Computed values

Q: What does PBE0-D3(BJ) on r²SCAN+rVV10 geometries give for the reaction Ga-O + NH3 → Ga-NH2 + H-O of one molecule with one Ga-O bond in amorphous phase of InGaZnO₄ (single site picked for low TS energy, d(Ga–O) = 1.91 Å, attacked Ga coordination 5 O, leaving O coordination 2 Ga + 1 In, angles to the bond at that O = 104°, 105°) (remark: barely checked against measurements; a learned potential made the glass; other bonds change too; probably about 0.2 eV too low, to judge by coupled cluster on molecules; the search is unsure in glasses with a metal; includes the molecule's move from another atom, where it may react more easily)?
A: The energy barrier relative to the most stable pre-reaction complex at the bond is 1.10 eV.